r2SCAN with the coupling to phonons gives the niobium copper silicide NbCuSi in Pnma (spin-orbit: if heavy) a Sommerfeld constant from r2SCAN with any spin-orbit coupling correction included of 0.72 mJ/(mol K²).
hybrid DFT (HSE06) predicts that CaZr(BO3)2 in R-3 (wavelength: 589) has a refractive index n at 589 nm from the HSE06 band structure of 1.76 and a birefringence at 589 nm from the HSE06 band structure of 0.070.
r2SCAN, for the best-conducting or the mean polarisation predicts that Hf3C2O in C2/m (remark: above a zero of ε1 at 2.42 eV that is too damped to count) has a lowest plasmon excitation energy (polarization-averaged or polarized along the best-conducting direction) of 20.21 eV.
DEVSIM, from AMSET on HSE06's bands gives Ho2GeBr2 in R-3m (remark: with a gap too narrow to bar tunnelling) a nFET on-current I_on of 566 μA/μm.
DFT (r2SCAN) gives the holmium nickel boride HoNi2B in Pnma a ρ(300 K) of 106.7 μΩ·cm.
hybrid DFT (HSE06) gives the lithium cadmium iodide Li2CdI4 in I-42m a calculated E_gap of 3.95 eV.
Measurements on Al0.5Ga0.5As (alloy, F-43m) find a thermal conductivity of 11 W/(m K) (alloy). Boltzmann equation in r2SCAN gives CuPt-ordered GaAlAs2 in R3m a coherence fraction κ_C/(κ_P + κ_C) at room temperature from r2SCAN BTE calculations of 0.16 %, a ratio of maximum to minimum directional lattice thermal conductivity at room temperature from the Boltzmann transport equation with the r2SCAN functional of 1.18, a lattice thermal conductivity along the least conductive direction at room temperature (BTE, r2SCAN) of 39.25 W/mK, an average phonon broadening relative to mode frequency at room temperature from the BTE with the r2SCAN functional of 0.31 % and an average lattice thermal conductivity at room temperature (r2SCAN) of 43.9 W/mK.
DFT (r2SCAN) gives a (110) slab of thallium palladium selenide Tl2PdSe2 in Pbam a work function φ of 3.62 eV.
r2SCAN with independent particles and HSE06's gap, at 589 nm predicts that orthorhombic MgSiN2 in Pna21 has a birefringence Δn at 589 nm for a photon energy below the direct gap of 0.021 and a refractive index n at 589 nm (below the direct band gap) of 2.00.
DFT-PBEsol gives the Ti-Ag compound Ti2Ag in I4/mmm a ρ(300 K) of 24.6 μΩ·cm.
DFT (r2SCAN) predicts that dysprosium niobate (DyNbO4) in I41/a (remark: without LO-TO splitting) has a maximum zone-center phonon frequency (no LO-TO splitting) of 803 cm-1.
Boltzmann equation in r2SCAN+rVV10 predicts that wurtzite-stannite Cu2CdSiSe4 has a coherence fraction κ_C/(κ_P + κ_C) at room temperature from r2SCAN BTE calculations of 4.31 %, a ratio of maximum to minimum directional lattice thermal conductivity at room temperature from the Boltzmann transport equation with the r2SCAN functional of 1.46, a lattice thermal conductivity along the least conductive direction at room temperature (BTE, r2SCAN) of 2.14 W/mK, an average phonon broadening relative to mode frequency at room temperature from the BTE with the r2SCAN functional of 3.15 % and a directionally averaged lattice thermal conductivity κ_L at room temperature from the r2SCAN phonon BTE of 2.77 W/mK.
DFT (r2SCAN) gives a (211) slab of Y3In2Ga3O12 garnet (remark: may be polar) a surface energy γ of 1.72 J m⁻².
PBE0, of the electrons alone, at long wavelengths predicts that the calcium yttrium oxide CaY2O4 in Pnma has a birefringence Δn of 0.045 and an index of refraction of 1.920.
Boltzmann equation in r2SCAN, with Si's mass set to 72.6 gives chalcopyrite ZnSiP2 in I-42d (temperature: 300, mass of: Si, mass: 72.6) a coherence fraction κ_C/(κ_P + κ_C) at room temperature from r2SCAN BTE calculations with one element's mass modified of 0.42 %, a four-phonon contribution to the total scattering rate of heat-carrying phonons at room temperature with one element's mass modified (BTE, r2SCAN) of 7.4 %, a phonon mean free path at 50% cumulative lattice thermal conductivity at room temperature (BTE, r2SCAN, one element's mass changed) of 541.9 nm, an a-axis lattice thermal conductivity κ_lat at room temperature with mass substitution on one element (r2SCAN, phonon BTE) of 41.54 W/mK, a phonon thermal conductivity along the b axis at room temperature from r²SCAN Boltzmann transport calculations with the mass of one atomic species modified of 41.54 W/mK and a lattice thermal conductivity along the c axis at room temperature (BTE, r2SCAN, one element's mass modified) of 42.24 W/mK.
DFT (r2SCAN) predicts that the copper tin tungsten selenide Cu6SnWSe8 in F-43m has an ion-clamped dielectric constant (r²SCAN) of 9.23.